Within r2SCAN meta-GGA, Sr2ZnHfS5 [Cmc21] is found to have a Zn–S nearest-neighbor distance of 2.24 Å, a Hf–S nearest-neighbor distance of 2.47 Å and a Sr–S nearest-neighbor distance of 2.93 Å. cubic La4MgSn12 [Im-3m] was studied in r2SCAN meta-GGA, where its imaginary part of the interband dielectric function at 0.5 eV equals 208, its imaginary part of the interband dielectric function at 0.75 eV equals 86, its imaginary part of the interband dielectric function at 1 eV equals 50, its imaginary part of the interband dielectric function at 1.25 eV equals 40, its imaginary part of the interband dielectric function at 1.5 eV equals 28 and its imaginary part of the interband dielectric function at 2 eV equals 21. Within r2SCAN meta-GGA, tetragonal LaNi4P2 [P4_2/mnm] is found to have a lightness (L*) of 75, a CIELAB a* of 4, a b* coordinate in CIELAB colour space of 9 and a colour coordinate C* (CIELAB) of 10. Within HSE06 hybrid DFT, orthorhombic C13H12S2 [P2_12_12] is found to have a calculated lowest direct bandgap of 4.35 eV and a calculated E_gap with SO coupling of 4.32 eV. Within r2SCAN meta-GGA, HfZr2 [Cmcm] is found to have a hyperbolic window width of 0.00 eV and a mean imaginary dielectric constant ε₂ due to interband transitions at wavelengths of 800 to 2500 nm of 41. orthorhombic Pd2AgAu3 [Fddd] was studied in r2SCAN meta-GGA, where its absorption cross section per unit volume of a small sphere in water from 400 to 700 nm equals 21 μm²/μm³ and its absorption cross section per unit volume of a small sphere in water from 700 to 1350 nm equals 5.8 μm²/μm³. Within r²SCAN+rVV10, monoclinic SrB2Br8 [C2/c] is found to have a mean Bader effective charge Q_B of Sr of 1.60 e, a mean Bader effective charge Q_B of B of 1.50 e and a mean Bader effective charge Q_B of Br of -0.58 e. Y2Cu2Ga3 [C2/m] was studied in r2SCAN meta-GGA, where its real part of the dielectric function at 633 nm equals -3.7 and its imaginary dielectric function ε_2(633 nm) equals 19. Within r2SCAN meta-GGA, monoclinic VPd2Cu2 [C2/m] is found to have a second-order elastic constant C46 of 6.2 GPa. orthorhombic InCrO4 [Cmcm] was studied in r²SCAN+U, where its m_e* along a equals 3.0 m0, its electron m* (∥ b) equals 6.4 m0 and its electron effective mass along c equals 19 m0. tetragonal SrLa2Ta2N6 [I4/mmm] was studied in r²SCAN shifted to the HSE06 gap, where its calculated absorption onset relative to the band gap equals 0.72 eV, its E_onset (direct absorption, α = 10/μm) equals 1.83 eV, its direct absorption coefficient at 589 nm equals 9.3 per μm and its theoretical maximum power conversion efficiency of a 0.5 μm thick solar cell from direct absorption equals 14.9 %. Within r2SCAN meta-GGA, SrYAgSe2S [Cmcm] is found to have a bulk/shear modulus ratio of 1.90, a v_l of 4.13 km s⁻¹, a shear sound velocity of 2.29 km s⁻¹, a mean sound velocity v_m of 2.56 km s⁻¹, a Debye temperature (Θ_D) of 261 K and an amorphous limit of the lattice thermal conductivity of 0.57 W/mK. tetragonal Au2Bi [I4/mmm] was studied in r2SCAN meta-GGA, where its real part of the dielectric function at 633 nm equals -20 and its imaginary dielectric function ε_2(633 nm) equals 43. Au5In2Al [Cm] was studied in r2SCAN meta-GGA, where its cell volume per atom equals 19.6 Å^3/atom. Within r2SCAN meta-GGA, orthorhombic Zr3PtN [Cmcm] is found to have an electric field gradient V_zz at N of -0.50 ×10²¹ V/m², a N-site field-gradient asymmetry parameter of 0.28, a N NQCC (absolute value) of 0.246 MHz and a max. NQR freq. (N) of 0.201 MHz. CaY2Sb2 [P4/mbm] was studied in r²SCAN+rVV10, where its electric field gradient V_zz at Sb equals 0.65 ×10²¹ V/m², its Sb-site field-gradient asymmetry parameter equals 0.09, its Sb NQCC (absolute value) equals 8.55 MHz and its max. NQR freq. (Sb) equals 2.56 MHz. Within r2SCAN meta-GGA, tetragonal YNi2Al2 [I4/mmm] is found to have a bare intraband plasma frequency ħω_p of 5.92 eV, a smallest eigenvalue of the unscreened plasma frequency tensor of 4.60 eV, an energy of the lowest-lying plasmon of 15.11 eV, a plasmonic figure of merit −ε′/ε″ at 633 nm of 0.56, a solar absorptance of an opaque sample of 33 % and a light transmittance τ_v of a 10 nm layer of 33 %. GdHoH2I4 [P-6m2] was studied in r²SCAN+rVV10, where its ΔH_f equals -1.39 eV/atom. Within r2SCAN meta-GGA, Sc4SnS2 [Cmcm] is found to have an imaginary part of the interband dielectric function at 3 eV of 8.6 and an imaginary part of the interband dielectric function at 5 eV of 7.8. The 121Sb Mössbauer spectrum of VSbF10 [P-1] was studied in r²SCAN+rVV10, where its δ_IS (Sb, rel. to InSb) equals 9.77 mm/s, its Mössbauer quadrupole coupling of antimony equals 3.53 mm/s, its electric field gradient V_zz at Sb equals -8.06 ×10²¹ V/m² and its Sb-site field-gradient asymmetry parameter equals 0.64. orthorhombic Au3Sb2 [Ibam] was studied in r2SCAN meta-GGA, where its Au–Sb nearest-neighbor distance equals 2.72 Å and its distance between nearest gold atoms equals 2.89 Å. orthorhombic Pd4AuGa [Cmmm] was studied in r2SCAN meta-GGA, where its bulk modulus B equals 168 GPa. Within r2SCAN meta-GGA, tetragonal SrLa2Mn6Ge6 [I4/mmm] is found to have a mean Bader effective charge Q_B of Sr of 1.40 e, a mean Bader effective charge Q_B of La of 1.49 e, a mean Bader effective charge Q_B of Mn of 0.45 e and a mean Bader effective charge Q_B of Ge of -1.18 e. Hf3RhC [Cmcm] was studied in r2SCAN meta-GGA, where its average QTAIM atomic volume of Hf equals 14.6 Å3, its average QTAIM atomic volume of Rh equals 25.6 Å3 and its average QTAIM atomic volume of C equals 14.1 Å3. La4Ni3C5 [C2/m] was studied in r2SCAN meta-GGA, where its cell volume per atom equals 16.8 Å^3/atom. Pm6TcO12 [R-3] was studied in HSE06 hybrid DFT (remark: 4f levels left out), where its calculated lowest direct bandgap equals 1.63 eV. Within r2SCAN meta-GGA, hexagonal YRh4B [P6/mmm] is found to have an average QTAIM atomic volume of Y of 14.6 Å3, an average QTAIM atomic volume of Rh of 17.1 Å3 and an average QTAIM atomic volume of B of 7.0 Å3. Y4P2SeS [P2/m] was studied in r2SCAN meta-GGA, where its N_4d(E_F) of Y in states/(eV·Y atom) equals 0.55, its N_3p(E_F) of P in states/(eV·P atom) equals 0.071, its N_4p(E_F) of Se in states/(eV·Se atom) equals 0.080 and its N_3p(E_F) of S in states/(eV·S atom) equals 0.071. Within r2SCAN meta-GGA, La3Ir2CuIn3 [P-62m] is found to have an average QTAIM atomic volume of La of 21.6 Å3, an average QTAIM atomic volume of Ir of 27.8 Å3, an average QTAIM atomic volume of Cu of 18.4 Å3 and an average QTAIM atomic volume of In of 23.1 Å3. Within r²SCAN+rVV10, tetragonal Ba2TeS [P4/mmm] is found to have a ΔH_f of -2.19 eV/atom. Within r2SCAN meta-GGA, Zr2ZnGa3 [R-3m] is found to have a local magnetic moment on Zr of 0.19 Bohr magnetons. Sr2AcReO6 [P-1] was studied in r2SCAN meta-GGA, where its calculated E_g equals 0.12 eV.